DFT results

[HSE06 hybrid DFT] inverse trirutile Cr2WO6: computed band gap = 2.83 eV
[HSE06 with spin-orbit coupling where it matters, over all directions] Mg4 O7 Te1 (F-43m): electron effective mass m* = 0.34 m0
[r2SCAN meta-GGA] (001) strontium dialuminate surface (C2/c): surface formation energy = 1.47 J/m²
[derived from HSE06, and from the study of self-trapping (r2SCAN+rVV10, with the carrier's self-interaction removed), with any spin-orbit correction] B1 Br1 Mg2 N2 (C2/c): computed band gap (including any spin-orbit correction) minus the self-trapped hole level depth = 3.73 eV
[r2SCAN meta-GGA] O4 Rh2 Sr1 (Fd-3m): density ρ = 6.43 g/cc, atomisation energy per atom = 4.97 eV per atom
[r2SCAN+rVV10] Al1 Si3 Ti2 (Amm2): G-modulus = 110 GPa, modulus of elasticity = 260 GPa
[DD-RSH-CAM with spin-orbit coupling] Mg4Te3S (Pmm2): computed minimum direct energy gap less the fundamental gap with the dielectric-dependent range-separated hybrid DD-RSH-CAM = 0.00 eV
[DFT (PBEsol)] Ni2 Y5 (C2/c): K_0 = 58 GPa
[HSE06 hybrid DFT] vacancy-ordered double perovskite Rb2SnBr6 (Fm-3m): computed band gap = 2.35 eV
[evGW0 from r2SCAN] Ca1 Ga2 P2 (P63/mmc): minimum vertical QP gap in eigenvalue-only self-consistent GW with fixed W (evGW0) = 1.84 eV
[r2SCAN+U] Ni7 O21 Sr9 (R-3c): cell volume per atom = 12.5 A^3/atom
[r2SCAN meta-GGA] Y2NiInSn5 (Amm2), (115) surface, no spin: surface formation energy = 0.85 J/m²
[r2SCAN meta-GGA] Ca1 Mg1 Pd1 (Pnma): formation energy from the elements = -0.60 eV per atom
[the study of a defect (r2SCAN, against HSE06's band edges)] In1 La3 O6 (Cmc21), vacancy on the oxygen sublattice: defect formation energy at mid-gap under the most favorable growth conditions = 0.06 eV
[the study of adsorption in HSE06+D4 (starting from r2SCAN's structures)] (01-12) Ce1 O12 Rb2 Te3 surface (R-3m): ΔE_ads(OH) at the HSE06-D4 level = 1.741 eV
[r2SCAN meta-GGA] (11-20) Al1 As1 Se1 Zn1 surface (R3m) (remark: on (11−20), next to Al and As): energy barrier for H2 dissociation from the molecularly adsorbed state (r²SCAN) = 0.84 eV, r2SCAN activation energy for H2 dissociation from the gas phase = 0.783 eV, r2SCAN energy of H2 fragments coadsorbed on neighboring sites = -0.35 eV, r2SCAN transition-state energy for H2 dissociation = 0.78 eV
[r2SCAN+rVV10] (100) S6 Sn5 surface (C2/m): surface formation energy = 0.17 J/m²
[r2SCAN+rVV10] I-Cu2WS4 (I-42m): K_0 = 32 GPa
[r2SCAN meta-GGA] Fe1 Ni2 (Immm): formation energy from the elements = -0.09 eV per atom
[r2SCAN meta-GGA] Ba4 Si3 Zn1 (Amm2): formation energy from the elements = -0.43 eV per atom
[r2SCAN meta-GGA] kappa-phase Hf9Mo4B: formation energy from the elements = -0.19 eV per atom
[HSE06 hybrid DFT] Pb1 Pr2 Se4 (I-42d) (remark: 4f levels left out): computed band gap = 2.28 eV
[r2SCAN meta-GGA] (100) N1 Ta1 Ti3 surface (Pm-3m): r2SCAN E_ads(H2O, molecular) = -0.88 eV
[r2SCAN meta-GGA] (21-31) Ga3 O14 Sb1 Si2 Sr3 surface (P321) (remark: may be polar): surface formation energy = 1.35 J/m²
[r2SCAN meta-GGA] Cr3 Ga2 Mn1 (P4mm): formation energy from the elements = -0.09 eV per atom
[r2SCAN meta-GGA] ordered Ba0.5Sr0.5O (R-3m), neutral vacancy on the oxygen sublattice: total magnetic moment difference (cell with one vacancy minus perfect cell) = 1 μB
[r2SCAN meta-GGA] normal spinel magnesium gallate: cell volume per atom = 10.4 A^3/atom
[r2SCAN meta-GGA] Gd10S19 (P42/n) (remark: the magnetic order is undecided): largest atomic magnetic moment = 6.99 μB, μ_0M_s = 0.00 T, energy of the lowest non-ferromagnetic order relative to the ferromagnetic state = -2 meV per magnetic atom
[r2SCAN meta-GGA] Al3 Cu7 La2 (P2/m): G-modulus = 49 GPa, modulus of elasticity = 127 GPa
[RPBE] (0001) Co1 Cu1 surface (P3m1): RPBE adsorption energy of O = 1.08 eV, RPBE adsorption energy of C = 4.04 eV, difference in energy of adsorption (C minus O) at the GGA-RPBE level = 2.964 eV
[r2SCAN+rVV10] Bi2 S4 Sn1 (R-3m): magnetization M = 0.00 μ_B/atom
[r2SCAN meta-GGA] NaErTi2O6 (Pmn21): K_0 = 179 GPa